| formula | space group | case | functional | result |
|---|---|---|---|---|
| SrCuZnGe2 | I-4m2 | -0.75% biaxial strain in the (001) plane | PBEsol | density of states within about 0.2 eV of the Fermi level 0.224 states/eV per atom; energy relative to the unstrained cell 1.424 meV/atom |
| CuAu-ordered Al0.5Ga0.5N | - | - | TPSS | computed band gap 2.7 eV |
| YSc2GaN4 | I-4m2, no. 119 | - | PBE | mean electron mass 0.27 electron masses |
| MnFe2Pt9 | P4/mmm, no. 123 | - | PET-OMat-S (machine-learned potential) | lowest optical phonon at the zone centre (negative if imaginary) 58.29 cm⁻¹ |